Simulation summary

HF adsorbed on Si/Ti-terminated Ti5Si3(0001)
functional: detailed balance with unit sticking on r2SCAN+rVV10//rev-vdW-DF2
remark: the same calculation in rev-vdW-DF2 missed its lab check on binding energies; run without spin, with rev-vdW-DF2's change with spin added; the program warned about an electronic state
lg(k$_{des}$/s⁻¹) at T = 200 °C: 8.2
lg(k$_{des}$/s⁻¹) at T = 300 °C: 9.3
lg(k$_{des}$/s⁻¹) at T = 400 °C: 10.1

MoOBr4 adsorbed on Si-terminated tetragonal MoSi2(112)
functional: detailed balance with unit sticking on optB88-vdW//rev-vdW-DF2
remark: the same calculation in rev-vdW-DF2 missed its lab check on binding energies; the surface itself rearranges; some starts fell apart, so it may be short-lived
lg(k$_{des}$/s⁻¹) at T = 200 °C: -19.5
lg(k$_{des}$/s⁻¹) at T = 300 °C: -13.0
lg(k$_{des}$/s⁻¹) at T = 400 °C: -8.5

(CH3)2NNH2 adsorbed on Rh(111)
functional: detailed balance with unit sticking on rev-vdW-DF2
remark: this method missed its lab check on binding energies
lg(k$_{des}$/s⁻¹) at T = 200 °C: 0.6
lg(k$_{des}$/s⁻¹) at T = 300 °C: 3.6
lg(k$_{des}$/s⁻¹) at T = 400 °C: 5.6

SiF3N(CH3)2 adsorbed on Si/Ti-terminated C54-TiSi2(131) (axes a < b < c)
functional: detailed balance with unit sticking on optB88-vdW//rev-vdW-DF2
remark: the same calculation in rev-vdW-DF2 missed its lab check on binding energies
lg(k$_{des}$/s⁻¹) at T = 200 °C: 6.0
lg(k$_{des}$/s⁻¹) at T = 300 °C: 8.1
lg(k$_{des}$/s⁻¹) at T = 400 °C: 9.5

CF2O adsorbed on Co(0001)
functional: detailed balance with unit sticking on optB88-vdW//rev-vdW-DF2
remark: the same calculation in rev-vdW-DF2 missed its lab check on binding energies
lg(k$_{des}$/s⁻¹) at T = 200 °C: 11.3
lg(k$_{des}$/s⁻¹) at T = 300 °C: 12.2
lg(k$_{des}$/s⁻¹) at T = 400 °C: 12.8

Al(N(CH3)2)2(EtCp) adsorbed on Al-terminated RuAl(100)
functional: detailed balance with unit sticking on r2SCAN+rVV10//rev-vdW-DF2
remark: the same calculation in rev-vdW-DF2 missed its lab check on binding energies
lg(k$_{des}$/s⁻¹) at T = 200 °C: -12.7
lg(k$_{des}$/s⁻¹) at T = 300 °C: -6.6
lg(k$_{des}$/s⁻¹) at T = 400 °C: -2.4

H2O adsorbed on Ni/Si-terminated NiSi(111)
functional: detailed balance with unit sticking on rev-vdW-DF2
remark: this method missed its lab check on binding energies
lg(k$_{des}$/s⁻¹) at T = 200 °C: 9.8
lg(k$_{des}$/s⁻¹) at T = 300 °C: 10.8
lg(k$_{des}$/s⁻¹) at T = 400 °C: 11.4

SiH3OC(CH3)(CHC(CH3)(O)) adsorbed on Sc/Si-terminated ScSi(010) (axes c < a < b)
functional: detailed balance with unit sticking on RPBE//rev-vdW-DF2
remark: the same calculation in rev-vdW-DF2 missed its lab check on binding energies; the program warned about an electronic state; a lower, chelated state may have been missed
lg(k$_{des}$/s⁻¹) at T = 200 °C: 1.4
lg(k$_{des}$/s⁻¹) at T = 300 °C: 4.7
lg(k$_{des}$/s⁻¹) at T = 400 °C: 6.9

adsorbed CH$_{2}$CCH$_{2}$ on Al/Rh-terminated RhAl(110)
functional: detailed balance with unit sticking on rev-vdW-DF2
remark: this method missed its lab check on binding energies
lg(k$_{des}$/s⁻¹) at T = 200 °C: 1.0
lg(k$_{des}$/s⁻¹) at T = 300 °C: 3.8
lg(k$_{des}$/s⁻¹) at T = 400 °C: 5.8

Al(CH3CH(CH2)CH3)2Cp adsorbed on Al-terminated θ-CuAl2(001)
functional: detailed balance with unit sticking on r2SCAN+rVV10//rev-vdW-DF2
remark: the same calculation in rev-vdW-DF2 missed its lab check on binding energies
lg(k$_{des}$/s⁻¹) at T = 200 °C: 5.7
lg(k$_{des}$/s⁻¹) at T = 300 °C: 8.1
lg(k$_{des}$/s⁻¹) at T = 400 °C: 9.8

adsorbed Al(C$_{2}$H$_{5}$)$_{3}$ on Al/Ir-terminated IrAl(110)
functional: detailed balance with unit sticking on rev-vdW-DF2
remark: this method missed its lab check on binding energies; a bond is so stretched that an adsorbate may be little more than its pieces; some starts fell apart, so it may be short-lived
lg(k$_{des}$/s⁻¹) at T = 200 °C: -2.4
lg(k$_{des}$/s⁻¹) at T = 300 °C: 1.3
lg(k$_{des}$/s⁻¹) at T = 400 °C: 3.8

adsorbed PF$_{3}$ on Co/Si-terminated CoSi$_{2}$(110)
functional: detailed balance with unit sticking on rev-vdW-DF2
remark: this method missed its lab check on binding energies
lg(k$_{des}$/s⁻¹) at T = 200 °C: 2.0
lg(k$_{des}$/s⁻¹) at T = 300 °C: 4.5
lg(k$_{des}$/s⁻¹) at T = 400 °C: 6.3

Al(CH$_{3}$)$_{2}$Cl surface species on an Al$_{3}$Ti(110) slab with aluminum termination
functional: detailed balance with unit sticking on optB88-vdW//rev-vdW-DF2
remark: the same calculation in rev-vdW-DF2 missed its lab check on binding energies; an adsorbate has partly split; some starts fell apart, so it may be short-lived
lg(k$_{des}$/s⁻¹) at T = 200 °C: 6.8
lg(k$_{des}$/s⁻¹) at T = 300 °C: 8.5
lg(k$_{des}$/s⁻¹) at T = 400 °C: 9.7

adsorbed C$_{2}$H$_{2}$ on Cu(111)
functional: detailed balance with unit sticking on r2SCAN+rVV10//rev-vdW-DF2
remark: the same calculation in rev-vdW-DF2 missed its lab check on binding energies
lg(k$_{des}$/s⁻¹) at T = 200 °C: -3.1
lg(k$_{des}$/s⁻¹) at T = 300 °C: 0.4
lg(k$_{des}$/s⁻¹) at T = 400 °C: 2.8

SiCl2 adsorbed on Si-terminated PtSi(011) (axes b < a < c)
functional: detailed balance with unit sticking on r2SCAN+rVV10//rev-vdW-DF2
remark: the same calculation in rev-vdW-DF2 missed its lab check on binding energies
lg(k$_{des}$/s⁻¹) at T = 200 °C: -7.9
lg(k$_{des}$/s⁻¹) at T = 300 °C: -3.6
lg(k$_{des}$/s⁻¹) at T = 400 °C: -0.6

SiHF$_{3}$ surface species on a TaSi$_{2}$(10$\bar{1}$2) slab with silicon termination
functional: detailed balance with unit sticking on optB88-vdW//rev-vdW-DF2
remark: the same calculation in rev-vdW-DF2 missed its lab check on binding energies; some starts fell apart, so it may be short-lived
lg(k$_{des}$/s⁻¹) at T = 200 °C: 12.3
lg(k$_{des}$/s⁻¹) at T = 300 °C: 12.7
lg(k$_{des}$/s⁻¹) at T = 400 °C: 12.9